KCrO2 (C2/m), (100)-plane biaxial strain: +2%, cell clamped out of plane by PET-OMat-S (machine-learned potential) → energy relative to the unstrained cell 7.733 meV/atom, mean in-plane stress, positive in tension 4.663 GPa
fluorite-type CoSi2, (001)-plane biaxial strain: +1.6%, cell clamped out of plane by MACE-MPA-0 (machine-learned potential) → energy relative to the unstrained cell 8.023 meV/atom, mean in-plane stress, positive in tension 5.897 GPa
Pb2CGe (R3m), strained +5.4% in shear between [0001] and [1-100] by SCAN (remark: doubtful: it includes the strain energy of another functional's geometry) → energy relative to the unstrained cell 5.164 meV/atom
Li2SrNb2O7 (I4/mmm), biaxial ε∥ = +2%, (001) plane by PET-OMat-S (machine-learned potential) → energy relative to the unstrained cell 8.935 meV/atom, mean in-plane stress, positive in tension 5.701 GPa